monoclinic SnAl6ZnN8 (space group Pm), O_N defect (site 4 of 6), substitution level 1/16 by PBE => a-axis lattice constant 5.180 Å, b 6.355 Å, unit-cell parameter c 5.579 Å, mean dopant-site bond length (CN = 4) 2.044 Å, ΔV/V (per-atom volumes) 0.655 %
monoclinic PbGeO2 (space group Pc), sheet, 1-layer by MACE-MPA-0 (machine-learned potential) (remark: doubtful: it includes the strain energy of another functional's geometry) => ΔEf -1.32 eV/atom
Y2AlGaO6 (space group R-3) by PBE => ΔEf -2.98 eV/atom
monoclinic BiPbBaSbS6 (space group Cm) by vdW-DF-cx => electronic density of states near the Fermi level (within about 0.4 eV) 0.292 states/eV per atom